Simulation summary

1.85 at.% N-substituted Ge (Fd-3m, impurity density 8.1×10²⁰ cm⁻³), periodic array of neutral dopants, at the undoped r2SCAN lattice, no spin-orbit coupling, conduction band edge taken at L by r2SCAN (remark: not checked against measurements; its carriers are neither clearly free nor bound) -> Γ-valley offset from the conduction band edge in the undoped material -0.061 eV, position of the conduction band's Δ minimum (k = 0.81 ΓX) with respect to E_c before doping 0.346 eV
0.463 at.% Si-substituted Ge (Fd-3m, impurity density 2.0×10²⁰ cm⁻³), periodic array of neutral dopants, at the undoped r2SCAN lattice, no spin-orbit coupling, conduction band edge taken at L by LAK on r2SCAN geometries (remark: not checked against measurements) -> Γ-valley offset from the conduction band edge in the undoped material 0.032 eV, change in Γ-valley energy upon doping, measured from the conduction band edge 0.005 eV, position of the conduction band's Δ minimum (k = 0.81 ΓX) with respect to E_c before doping 0.301 eV, doping-induced shift of the conduction band valley at 0.81 of the way from Γ to X relative to the band edge -0.004 eV
Ge (Fd-3m) with Si on 3.12% of the Ge sites (1.4×10²¹ cm⁻³), periodic array of neutral dopants, at the undoped r2SCAN lattice, no spin-orbit coupling, conduction band edge taken at L by LAK on r2SCAN geometries (remark: not checked against measurements) -> Γ-valley offset from the conduction band edge in the undoped material 0.032 eV, change in Γ-valley energy upon doping, measured from the conduction band edge 0.037 eV, position of the conduction band's Δ minimum (k = 0.81 ΓX) with respect to E_c before doping 0.301 eV, doping-induced shift of the conduction band valley at 0.81 of the way from Γ to X relative to the band edge -0.025 eV
heavily indium-doped germanium (Fd-3m, 3.12% of sites substituted, 1.4×10²¹ cm⁻³), periodic array of neutral dopants, at the undoped r2SCAN lattice, no spin-orbit coupling, conduction band edge taken at L by r2SCAN (remark: not checked against measurements) -> Γ-valley offset from the conduction band edge in the undoped material -0.062 eV, change in Γ-valley energy upon doping, measured from the conduction band edge 0.013 eV, position of the conduction band's Δ minimum (k = 0.81 ΓX) with respect to E_c before doping 0.346 eV, doping-induced shift of the conduction band valley at 0.81 of the way from Γ to X relative to the band edge -0.018 eV
0.781 at.% Tl-substituted Ge (Fd-3m, impurity density 3.4×10²⁰ cm⁻³), periodic array of neutral dopants, at the undoped r2SCAN lattice, no spin-orbit coupling, conduction band edge taken at L by TASK on r2SCAN geometries (remark: not checked against measurements) -> Γ-valley offset from the conduction band edge in the undoped material -0.077 eV, change in Γ-valley energy upon doping, measured from the conduction band edge -0.001 eV, position of the conduction band's Δ minimum (k = 0.81 ΓX) with respect to E_c before doping 0.439 eV, doping-induced shift of the conduction band valley at 0.81 of the way from Γ to X relative to the band edge -0.001 eV
0.781 at.% Sb-substituted Ge (Fd-3m, impurity density 3.4×10²⁰ cm⁻³), periodic array of neutral dopants, at the undoped r2SCAN lattice, no spin-orbit coupling, conduction band edge taken at L by r2SCAN (remark: not checked against measurements) -> Γ-valley offset from the conduction band edge in the undoped material -0.062 eV, change in Γ-valley energy upon doping, measured from the conduction band edge 0.011 eV, position of the conduction band's Δ minimum (k = 0.81 ΓX) with respect to E_c before doping 0.346 eV, doping-induced shift of the conduction band valley at 0.81 of the way from Γ to X relative to the band edge -0.009 eV
0.463 at.% Ga-substituted Ge (Fd-3m, impurity density 2.0×10²⁰ cm⁻³), periodic array of neutral dopants, at the undoped r2SCAN lattice, no spin-orbit coupling, conduction band edge taken at L by LAK on r2SCAN geometries (remark: not checked against measurements) -> Γ-valley offset from the conduction band edge in the undoped material 0.032 eV, change in Γ-valley energy upon doping, measured from the conduction band edge 0.005 eV, position of the conduction band's Δ minimum (k = 0.81 ΓX) with respect to E_c before doping 0.301 eV, doping-induced shift of the conduction band valley at 0.81 of the way from Γ to X relative to the band edge -0.003 eV
0.781 at.% C-substituted Ge (Fd-3m, impurity density 3.4×10²⁰ cm⁻³), periodic array of neutral dopants, at the undoped r2SCAN lattice, no spin-orbit coupling, conduction band edge taken at L by LAK on r2SCAN geometries (remark: not checked against measurements) -> Γ-valley offset from the conduction band edge in the undoped material 0.032 eV, change in Γ-valley energy upon doping, measured from the conduction band edge -0.109 eV, position of the conduction band's Δ minimum (k = 0.81 ΓX) with respect to E_c before doping 0.301 eV, doping-induced shift of the conduction band valley at 0.81 of the way from Γ to X relative to the band edge 0.019 eV
1.56 at.% As-substituted Ge (Fd-3m, impurity density 6.8×10²⁰ cm⁻³), periodic array of neutral dopants, at the undoped r2SCAN lattice, no spin-orbit coupling, conduction band edge taken at L by HSE06 on r2SCAN geometries (remark: not checked against measurements) -> Γ-valley offset from the conduction band edge in the undoped material -0.042 eV, change in Γ-valley energy upon doping, measured from the conduction band edge -0.016 eV, position of the conduction band's Δ minimum (k = 0.81 ΓX) with respect to E_c before doping 0.322 eV, doping-induced shift of the conduction band valley at 0.81 of the way from Γ to X relative to the band edge 0.018 eV
1.85 at.% Si-substituted Ge (Fd-3m, impurity density 8.1×10²⁰ cm⁻³), periodic array of neutral dopants, at the undoped r2SCAN lattice, no spin-orbit coupling, conduction band edge taken at L by TASK on r2SCAN geometries (remark: not checked against measurements) -> Γ-valley offset from the conduction band edge in the undoped material -0.077 eV, change in Γ-valley energy upon doping, measured from the conduction band edge 0.022 eV, position of the conduction band's Δ minimum (k = 0.81 ΓX) with respect to E_c before doping 0.439 eV, doping-induced shift of the conduction band valley at 0.81 of the way from Γ to X relative to the band edge -0.028 eV
1.56 at.% Sb-substituted Ge (Fd-3m, impurity density 6.8×10²⁰ cm⁻³), periodic array of neutral dopants, at the undoped r2SCAN lattice, no spin-orbit coupling, conduction band edge taken at L by TASK on r2SCAN geometries (remark: not checked against measurements) -> Γ-valley offset from the conduction band edge in the undoped material -0.077 eV, change in Γ-valley energy upon doping, measured from the conduction band edge 0.025 eV, position of the conduction band's Δ minimum (k = 0.81 ΓX) with respect to E_c before doping 0.439 eV, doping-induced shift of the conduction band valley at 0.81 of the way from Γ to X relative to the band edge -0.023 eV
heavily tin-doped germanium (Fd-3m, 3.12% of sites substituted, 1.4×10²¹ cm⁻³), periodic array of neutral dopants, at the undoped r2SCAN lattice, no spin-orbit coupling, conduction band edge taken at L by LAK on r2SCAN geometries (remark: not checked against measurements) -> Γ-valley offset from the conduction band edge in the undoped material 0.032 eV, change in Γ-valley energy upon doping, measured from the conduction band edge 0.011 eV, position of the conduction band's Δ minimum (k = 0.81 ΓX) with respect to E_c before doping 0.301 eV, doping-induced shift of the conduction band valley at 0.81 of the way from Γ to X relative to the band edge -0.032 eV